r2SCAN meta-GGA gives a dilute Hf solute in NiIr2 (space group Immm) a solution energy of Hf on the Ni site of -1.32 eV, a heat of solution of hafnium on the nickel sublattice at the solubility limit of 2.07 eV, a ΔV per Hf-for-Ni substitution of 9.5 Å^3 and a binding energy E_bind of the Hf–vacancy pair (Hf on the Ni sublattice) of -0.05 eV.